Calculated properties

Task: estimate the HSE06+D3 result for MAX-phase Ti2GeC.
Answer: lattice constant a 3.010 Å and lattice constant c 12.765 Å
Measurements on it find a = 3.07, c = 12.93 Å (MAX phase).